Pt (space group Fm-3m), (311) surface, 9.5 Å film / DFT (PBEsol) / work function: 5.65 eV; vs experimental value: Pt (Fm-3m): work function = 5.6 eV (approximate value)
IrKS2 (space group R-3m, No. 166), (11-20) surface, 3.7 Å thick film / optB86b-vdW / work function: 2.87 eV
O3V (space group C2/m, No. 12), Cl atom occupying an O lattice site (site 4 of 6), substituted fraction x = 1/24 / rVV10 / lattice constant a: 11.68 Å / lattice constant b: 3.633 Å / lattice constant c: 11.81 Å / mean distance from the doped site to its 3 nearest neighbours: 2.532 Å / change in volume per atom: 11.34 %
InNi8Sc3 (space group R3m, No. 160), Mg atom occupying an In lattice site, substituted fraction x = 1/4 / hybrid DFT (HSE06) / density of states within about 0.4 eV of the Fermi level: 0.541 states/eV per atom
BiInSe2 (space group R3m, No. 160), (11-20) surface, 8.4 Å thick film / DFT (r2SCAN) / electron affinity: 3.41 eV
Au2Nb3 (space group I4/mmm, No. 139), Pt atom occupying an Au lattice site, substituted fraction x = 1/10 / SevenNet-0 (machine-learned potential) / substitution energy: -0.58 eV
xifengite (Fe5Si3) / DFT-LDA / density of states within about 0.4 eV of the Fermi level: 1.006 states/eV per atom / spin polarisation near the Fermi level: -33.78 % / largest spin moment on one atom: 1.674 μB; vs experimental value: ordered moment = 1.05 μB (Mn5Si3 type, for Fe, one of two inequivalent Fe sites)
La2Mn2O3Se2 (space group I4/mmm, No. 139), (1 0 0) surface, 4.0 Å thick film / DFT (r2SCAN) (remark: not the ground state) / largest spin moment on one atom: 4.252 μB